{"compound": "(110) Mn2BaSi2O7 surface", "space_group": "C2/c, #15", "system": "O-terminated, with O and O beneath, from the bulk band edges", "method": "HSE06", "conduction band minimum below the vacuum level [eV]": 1.9}
{"compound": "(100) Zr2Sc surface", "space_group": "Cmcm, #63", "system": "Zr-terminated, with Zr beneath", "method": "r²SCAN", "WF [eV]": 3.2}
{"compound": "Sn0.489Ca0.511Te", "space_group": "Fm-3m", "system": "random alloy", "method": "r2SCAN+rVV10", "cell volume per atom [Å^3/atom]": 32}
{"compound": "Ti3Ga0.75Ge0.25C2", "space_group": "P63/mmc", "system": "random alloy", "method": "r²SCAN", "formation enthalpy [eV atom⁻¹]": -0.9}
{"compound": "monoclinic HfO2", "space_group": "P21/c", "system": "Si on Hf's site next to W on Hf's site", "method": "r²SCAN", "E_bind ((Si_Hf–W_Hf)^3+ formed from Si_Hf^+ + W_Hf^2+, energy released on pairing) [eV]": 0.30, "E_bind ((Si_Hf–W_Hf)^2+ formed from Si_Hf^0 + W_Hf^2+, energy released on pairing) [eV]": 0.78, "E_bind ((Si_Hf–W_Hf)^+ formed from Si_Hf^0 + W_Hf^+, energy released on pairing) [eV]": 0.43, "E_bind ((Si_Hf–W_Hf)^0 formed from Si_Hf^0 + W_Hf^0, energy released on pairing) [eV]": 0.06, "E_bind ((Si_Hf–W_Hf)^- formed from Si_Hf^- + W_Hf^0, energy released on pairing) [eV]": 0.04, "E_bind ((Si_Hf–W_Hf)^2- formed from Si_Hf^- + W_Hf^-, energy released on pairing) [eV]": 0.05}
{"compound": "m-VLaO4", "system": "La self-interstitial, at the allowed chemical potentials that minimize its formation energy", "method": "r2SCAN with HSE06 band edges", "energy of formation for net charge +3 with the electron chemical potential at the VBM [eV]": -6.24, "energy of formation for net charge +2 with the electron chemical potential at the VBM [eV]": -2.86, "energy of formation for net charge +1 with the electron chemical potential at the VBM [eV]": 0.61, "energy of formation for net charge 0 with the electron chemical potential at the VBM [eV]": 4.40}
{"compound": "BaLaGa", "space_group": "P4/nmm", "method": "r2SCAN+rVV10", "cell volume per atom [Å^3/atom]": 36}
{"compound": "(10-2) Zr3HfO8 surface", "space_group": "P-1, #2", "system": "terminated by 4 O, with 2 O beneath, from the bulk band edges", "method": "HSE06", "VBM depth below vacuum [eV]": 6.9}
{"compound": "Al3GaN4", "space_group": "Pm, #6", "system": "O at the N position, 1a site at (0.88, 0, 0.34)", "method": "r2SCAN with HSE06 band edges", "number of unpaired electrons (q = +1)": 0.00, "number of unpaired electrons (q = 0)": 1, "number of unpaired electrons (q = -1)": 0.00}
{"compound": "CdAs2", "space_group": "I4122", "system": "self-trapped electron", "method": "r2SCAN+rVV10", "remark": "no self-trapped carrier was found", "self-trapping energy [eV]": 0.00}
{"compound": "(001) Cu3Ba2O4Cl2 surface", "space_group": "I4/mmm, #139", "system": "terminated by half a layer of Cl, with Ba beneath", "method": "r²SCAN", "E_surf [J/m2]": 0.4}
{"compound": "CuLaO3", "space_group": "Pm-3m, #221", "system": "neutral vacant Cu site, in the copper-rich limit", "method": "r²SCAN", "remark": "Another defect let the crystal relax to a form that is 16 meV per atom lower, so the crystal is unstable at 0 K, and these numbers are for the undistorted form", "ΔEf [eV]": 3.6}
{"compound": "(100) SnLaO surface", "space_group": "P4/nmm, #129", "system": "SnLaO-terminated, with SnLaO beneath", "method": "r²SCAN", "mean of the two principal surface stresses (tension positive) [N/m]": -0.9}
{"compound": "Gd3Zn11", "space_group": "Immm", "system": "(011) surface, ending in Zn over Zn and Zn", "method": "r²SCAN", "WF [eV]": 4.1}
{"compound": "quartz (SiO2)", "space_group": "P3221, #154", "system": "defect pair of Ga at the Si position and B at the Si position", "method": "r²SCAN", "remark": "the host may rearrange around B_Si–Ga_Si(0)", "E_bind ((B_Si–Ga_Si)^0 formed from B_Si^0 + Ga_Si^0, energy released on pairing) [eV]": 0.82}
{"compound": "(0001) Zr3HfN4 surface", "space_group": "R-3m, #166", "system": "terminated by half a layer of Zr, with N, Zr and N beneath", "method": "r²SCAN", "WF [eV]": 3.9}
{"compound": "La2Cu0.25Pd0.75O4", "space_group": "I4/mmm, #139", "system": "disordered solid solution", "method": "r²SCAN", "cell volume per atom [Å^3/atom]": 15}
{"compound": "(110) Fe3W3N surface", "space_group": "Fd-3m, #227", "system": "terminated by half a layer of Fe, with W2Fe3N beneath", "method": "r²SCAN", "WF [eV]": 4.2}
{"compound": "Ti2Pd2AlSb", "space_group": "I-42d", "system": "Al vacancy", "method": "r2SCAN with HSE06 band edges", "number of unpaired electrons (q = +3)": 0.00, "number of unpaired electrons (q = +2)": 1, "number of unpaired electrons (q = +1)": 2, "number of unpaired electrons (q = 0)": 3, "number of unpaired electrons (q = -1)": 2}
{"compound": "(0001) RuAgO3 surface", "space_group": "R-3, #148", "system": "Ag-terminated, with 3 O beneath, from the bulk band edges", "method": "HSE06", "VBM depth below vacuum [eV]": 5.7}
{"compound": "Hf2ON2", "space_group": "I4/mmm", "system": "O vacancy", "method": "DD-RSH-CAM", "remark": "further charges may be stable", "double donor level (2+/+) above Ev [eV]": 0.13, "double donor level (2+/+) below Ec [eV]": 3.73, "donor level (+/0) above Ev [eV]": 2.18, "donor level (+/0) below Ec [eV]": 1.67}
{"compound": "AlScN2", "space_group": "Pmc21, #26", "system": "N self-interstitial", "method": "r2SCAN with HSE06 band edges", "transition level (-/3-) above Ev [eV]": 3.60, "transition level (-/3-) below Ec [eV]": 0.63}
{"compound": "La2SiO4Se", "space_group": "Pbcm, #57", "method": "r²SCAN", "shortest Si–O bond length [Å]": 1.63, "shortest La–O bond length [Å]": 2.51, "shortest La–Se bond length [Å]": 3.05}
{"compound": "(11-21) Rh3LaSi2 surface", "space_group": "P6/mmm, #191", "system": "Rh-terminated, with LaRh2Si2 beneath and, on the other side, LaRh2Si2-terminated, with Rh beneath", "method": "r²SCAN", "mean surface excess energy per unit area [J/m2]": 1.61, "directionally averaged mean tensile surface stress f [N/m]": 2.1}